Computed values

crystal	space group	system	method	remark	result
BaIn2	Imma	-	r2SCAN meta-GGA	-	unit cell dimension a 5.275 angstrom; cell parameter along the b axis 8.611 angstrom; c-axis length 8.616 angstrom; ρ 6.229 g/cm3; average distance from each atom to its closest neighbor 3.189 angstrom
InGa2AlSb4	I-4	-	PET-OMAD-S (machine-learned potential)	without LO-TO splitting	highest phonon wavenumber at q = 0 (without LO–TO splitting) 296 1/cm
MgHfPd2	P4/mmm	-	HSE06 hybrid DFT	-	volume per atom 17.5 Å3/atom
Ta2NbCN2	Cm	-	PET-MAD-S 1.6 (machine-learned potential)	-	ΔHf -1.10 eV/atom
Bi2O2Se	I4/mmm	-	B1WC	-	calculated direct gap Eg,dir 2.384 eV
NbWAl	Imma	-	DFT-LDA	-	volume per atom 16.0 Å3/atom
SrZrPd2	P4/mmm	(001) plane strained biaxially by -1.5%, remaining dimensions unchanged	rev-vdW-DF2	without LO-TO splitting	highest phonon wavenumber at q = 0 (without LO–TO splitting) 182 1/cm
AgYSSe	R3m	at the lattice parameters of NaYSSe	r2SCAN meta-GGA	-	calculated energy gap 2.04 eV